Calculations on NH3 adsorbed on bare hexagonal La2O3(0001) (coverage 0.83 per nm², intact) with rev-vdW-DF2//r2SCAN+rVV10 yield an electronic adsorption energy ΔE_ads, exothermic negative of -0.62 eV.